DFT-PBEsol predicts that sodium substituting for zirconium (NaZr) in rock-salt ZrC (1 of 16 replaced) has a substitution energy E<sub>sub</sub> of 7.21 eV.
DFT-HSE06 predicts that the (101) surface of B11 TiAg (P4/nmm) (5.4 Å film) has an electron work function of 3.83 eV.
HSE06+D3(BJ) gives arsenic substituting for selenium (AsSe) (site 3 of 8) in Hf<sub>2</sub>ZrSnSe<sub>8</sub> (No. 156) (1 of 24 replaced) a computed highest occupied to lowest unoccupied eigenvalue gap of 0.000 eV.
DFT-HSE06 predicts that gallium substituting for germanium (GaGe) in Sn<sub>2</sub>GeSi<sub>3</sub>N<sub>8</sub> (No. 12) (1 of 4 replaced) has a computed maximum gap around the Fermi energy of 2.556 eV and a computed highest occupied to lowest unoccupied eigenvalue gap of 0.000 eV.
DFT-r2SCAN predicts that V<sub>4</sub>W<sub>3</sub>Cr (No. 123) has a DOS within ~0.2 eV of E<sub>F</sub> of 0.875 states/eV per atom.
HISS predicts that the (010) surface of TiGeN2O (Cc) (12.0 Å film) has a computed E<sub>gap</sub> of 3.79 eV.
rVV10 gives a free-standing 2D crystal of BiSbSeTe<sub>2</sub> (No. 8) (2-layer) an electron band mass of 0.08 m₀.
vdW-DF-cx predicts that lead substituting for tin (PbSn) in CaPd<sub>2</sub>Sn (No. 194) (1 of 8 replaced) (remark: doubtful: it includes the strain energy of another functional's geometry) has a substitution energy E<sub>sub</sub> of 0.78 eV.
r2SCAN+rVV10 predicts that CrRh<sub>5</sub> (No. 38) has a computed E<sub>gap</sub> of 0.00 eV.
DFT-r2SCAN predicts that a Cd<sub>4</sub>HgS<sub>4</sub>Te(010) slab (No. 8) (8.4 Å slab) has a computed E<sub>g</sub> (direct) of 1.786 eV.
DFT (LDA) predicts that a sheet of Ag2WSe4 (I-42m) (1 layer) has a valence band maximum below the vacuum level of 5.36 eV.
DFT-HSE06 gives Ta3V3Co10 (Imm2) a DOS within ~0.4 eV of E<sub>F</sub> of 0.436 states/eV per atom.